Simulation summary

When orthorhombic La<sub>2</sub>Y<sub>2</sub>O<sub>4</sub>TeSe [Amm2] is calculated with GGA-PBEsol, the formation energy from the elements is -3.1 eV per atom.
When GaSnO2 [R-3m] is calculated with RPA@r2SCAN, the formation energy from the elements is -1.6 eV per atom.
When trigonal ordered Sn<sub>0.25</sub>Ge<sub>1.75</sub>C [P3m1] is calculated with GGA-PBEsol, the formation energy from the elements is 0.6 eV per atom.
We ran MACE-MPA-0+D3(BJ) (machine-learned potential) on trigonal GeSn<sub>2</sub>S<sub>5</sub>Se [P3m1] and found that its formation energy from the elements is -0.4 eV per atom.
We ran HSE06 hybrid DFT on tetragonal NiZnSi [P4<sub>2</sub>/mmc] and found that its formation energy from the elements is -0.2 eV per atom.
We ran DFT-LDA on tetragonal AgZnSbO<sub>4</sub> [I-4] and found that its formation energy from the elements is -1.1 eV per atom.
When Ca3CoO6 [C2/m] is calculated with GGA-PBEsol, the formation energy from the elements is -2.0 eV per atom.
When FeRu3Al4 [P4/mmm] is calculated with GGA-PBEsol, the formation energy from the elements is -0.6 eV per atom.
We ran DFT-LDA on monoclinic Na<sub>2</sub>In<sub>3</sub>Br<sub>5</sub> [C2/m] (remark: doubtful: it includes the strain energy of another functional's geometry) and found that its formation energy from the elements is -1.1 eV per atom.
When orthorhombic GaBiO<sub>4</sub> [Cmmm] is calculated with GGA-PBEsol, the formation energy from the elements is -1.3 eV per atom.
When triclinic MnTiF<sub>6</sub> [P-1] is calculated with vdW-DF2 (remark: doubtful: it includes the strain energy of another functional's geometry), the formation energy from the elements is -3.3 eV per atom.
We ran r2SCAN meta-GGA on orthorhombic SrGa<sub>2</sub>Se<sub>2</sub>Te<sub>2</sub> [Cccm] and found that its formation energy from the elements is -1.0 eV per atom.
When Ca2N2Se [C2/c] is calculated with PBEsol+D3(BJ), the formation energy from the elements is -1.2 eV per atom.
When tetragonal ordered Hf<sub>0.5</sub>Zr<sub>0.5</sub>Ag<sub>5</sub> [I4/mmm] is calculated with SCAN+rVV10, the formation energy from the elements is 0.0 eV per atom.
We ran TM on cubic Cs<sub>2</sub>AgRhCl<sub>6</sub> [Fm-3m] and found that its formation energy from the elements is -1.3 eV per atom.
We ran WC on Al2SiS [I-42d] (remark: doubtful: it includes the strain energy of another functional's geometry) and found that its formation energy from the elements is -0.4 eV per atom.
When WV2C3 [Cm] is calculated with HSE06 hybrid DFT, the formation energy from the elements is -0.2 eV per atom.
We ran SCAN on monoclinic ordered Sn<sub>0.1</sub>Ge<sub>0.1</sub>Si<sub>0.8</sub> [Cm] (remark: doubtful: it includes the strain energy of another functional's geometry) and found that its formation energy from the elements is 0.1 eV per atom.
We ran vdW-DF2 on hexagonal HfNbCS [P-6m2] and found that its formation energy from the elements is -1.1 eV per atom.
When monoclinic ordered Al<sub>0.25</sub>Ga<sub>0.75</sub>O [C2] is calculated with r2SCAN+D3(BJ)-ATM, the formation energy from the elements is -1.9 eV per atom.
When tetragonal SrCdAg<sub>5</sub> [I-4m2] is calculated with GGA-PBEsol, the formation energy from the elements is -0.2 eV per atom.
When tetragonal ordered Mg<sub>0.25</sub>Cd<sub>0.25</sub>Zn<sub>0.5</sub>S [I-42m] is calculated with HSE06 hybrid DFT, the formation energy from the elements is -1.1 eV per atom.
When orthorhombic InAuSb<sub>2</sub> [Cmmm] is calculated with GGA-PBEsol, the formation energy from the elements is -0.1 eV per atom.
When tetragonal LaNaOTe [P4/nmm] is calculated with r2SCAN+D3(BJ)-ATM, the formation energy from the elements is -2.4 eV per atom.
We ran HSE06 hybrid DFT on Rb2CdBr4 [I4/mmm] and found that its formation energy from the elements is -1.6 eV per atom.
When tetragonal Sn<sub>2</sub>CGe [I-42d] is calculated with MS2 (remark: doubtful: it includes the strain energy of another functional's geometry), the formation energy from the elements is 0.5 eV per atom.
We ran GGA-PBEsol on cubic In<sub>4</sub>Bi<sub>3</sub>P [P-43m] and found that its formation energy from the elements is 0.0 eV per atom.
We ran rVV10 on monoclinic ordered In<sub>0.5</sub>Ga<sub>0.5</sub>I<sub>3</sub> [C2] and found that its formation energy from the elements is -0.8 eV per atom.
When GaZn5 [P-3m1] is calculated with DFT-LDA, the formation energy from the elements is 0.0 eV per atom.
We ran GGA-PBEsol on monoclinic MgMnSe<sub>2</sub> [Cm] (remark: not the ground state) and found that its formation energy from the elements is -0.7 eV per atom.
We ran r2SCAN meta-GGA on trigonal SrCo<sub>2</sub>P<sub>2</sub> [P3<sub>2</sub>21] and found that its formation energy from the elements is -0.8 eV per atom.
When triclinic HfTaRh<sub>2</sub> [P-1] is calculated with r2SCAN meta-GGA, the formation energy from the elements is -0.7 eV per atom.